{"compound": "Rh2CoSe6", "space_group": "C2/m, #12", "method": "optPBE-vdW", "remark": "doubtful: it includes the strain energy of another functional's geometry", "energy of formation [eV/atom]": -0.35}
{"compound": "PtPdSi2", "space_group": "P4/mmm, #123", "method": "PET-OMat-S (machine-learned potential)", "energy of formation [eV/atom]": -0.25}
{"compound": "Ag2Cu4Au3Sn3", "space_group": "P3m1, #156", "method": "DFT-r2SCAN", "remark": "doubtful: it includes the strain energy of another functional's geometry", "energy of formation [eV/atom]": 0.09}
{"compound": "Ti2ZnN", "space_group": "P63/mmc", "method": "DFT-HSE06", "energy of formation [eV/atom]": -1.11}
{"compound": "NaCdCO3F", "space_group": "P-6m2, #187", "method": "PBEsol+D3(BJ)", "energy of formation [eV/atom]": -1.75}
{"compound": "Zr3RuZn2", "space_group": "I4/mmm, #139", "system": "I4/mmm-ordered, unlike-pair fraction 56%", "method": "SG4", "remark": "doubtful: it includes the strain energy of another functional's geometry", "energy of formation [eV/atom]": -0.36}
{"compound": "CoAu3", "space_group": "I4/mmm, #139", "method": "DFT-HSE06", "remark": "not the ground state; doubtful: it includes the strain energy of another functional's geometry", "energy of formation [eV/atom]": -0.01}
{"compound": "MgInVCl6", "space_group": "P312, #149", "method": "DFT-PBEsol", "energy of formation [eV/atom]": -1.38}
{"compound": "Pb2CdBeSe4", "space_group": "P3m1, #156", "method": "DFT-PBEsol", "energy of formation [eV/atom]": -0.38}
{"compound": "UAuP2", "space_group": "I4/mmm, #139", "method": "DFT (LDA)", "energy of formation [eV/atom]": -0.54}
{"compound": "CrNi6Pb", "space_group": "P4/mmm, #123", "method": "DFT-PBEsol", "energy of formation [eV/atom]": 0.07}
{"compound": "AgInTeSe", "space_group": "Pc, #7", "system": "P1-ordered, unlike-pair fraction 50%", "method": "DFT-HSE06", "energy of formation [eV/atom]": -0.47}